{"formula": "monoclinic HfO2", "sg": "P21/c", "case": "Lu on Hf's site next to Sn on Hf's site, charge 0, spin 1/2, about C1 symmetry, nucleus: Hf with 7 O at 2.00 to 2.32 Å, 2.15 Å from the atom with the most spin", "xc": "DD-PBE0 on HSE06 geometries", "remark": "the isotropic part lacks core polarization", "isotropic hyperfine coupling constant of ¹⁷⁷Hf [MHz]": -23.9, "axial part (A∥ − A_iso)/2 of the ¹⁷⁷Hf hyperfine tensor [MHz]": 1.12}